Computed values

When an O atom (bonded to 2 Ga and 1 Zn; 3.32 Å from the defect) at an O vacancy (charge +2; the missing O was bonded to 2 Ga and 2 Zn; nearest metals Ga at 2.1 Å, Ga at 2.3 Å, Zn at 2.4 Å, Zn at 2.7 Å and Ga at 3.6 Å) in amorphous GaZnO_x (Ga/Zn = 2/1) is calculated with HSE06 on r²SCAN geometries (remark: such values missed their lab check; a learned potential made the glass), the quadrupole coupling C_Q of ¹⁷O is 4.47 MHz. When an O atom (bonded to 3 In and 1 Ga; 3.71 Å from the defect) at an O vacancy (charge 0; the missing O was bonded to 4 In; nearest metals In at 1.7 Å, In at 1.9 Å, In at 2.3 Å, In at 2.4 Å and Ga at 3.5 Å) in amorphous InGaO_x (In/Ga = 2/1) is calculated with HSE06 on r²SCAN geometries (remark: such values missed their lab check; a learned potential made the glass; it may ionize in a larger cell), the quadrupole coupling C_Q of ¹⁷O is 3.52 MHz.